Calculated properties

At the HSE level, ScAgTe$_2$ in P2/m, #10 shows a theoretical smallest direct gap of 1.445 eV.
According to PET-OMAD-S (machine-learned potential), BaSrAg2Zn2 in P-3m1 has a lowest optical phonon at the zone centre (negative if imaginary) of 62.19 cm⁻¹.
According to r²SCAN, a neutral vacancy on the zinc sublattice (4-fold site) in Ba$_2$MgZn$_3$Al$_4$ in P-4m2, #115 (30-atom supercell, elemental reference states) has a defect formation energy of 1.67 eV.
At the MACE-MPA-0 (machine-learned potential) level, ordered Ga$_{0.5}$Al$_{0.5}$P in R-3m, #166 shows a volume of 20.9 Å³ per atom.
At the GGA-PBEsol level, LaGa2Al4 in Cmmm shows a volume of 19.0 Å³ per atom.
According to WC, the (110) surface of Mg4La2AuAg in Amm2 (9.9 Å film) (remark: doubtful: it includes the strain energy of another functional's geometry) has a surface energy of 1.31 J/m².
At the vdW-DF3-opt1 level, substitutional antimony on the bismuth site in Pd$_2$AuBi in Fm-3m, #225 (1-in-8 replacement) shows a density of states within about 0.4 eV of the Fermi level of 0.379 states/eV per atom.
According to r²SCAN, BaCaTiSe4 in P21/m (remark: doubtful) has a hole mass (harmonic mean over directions) of 1.211 m_e.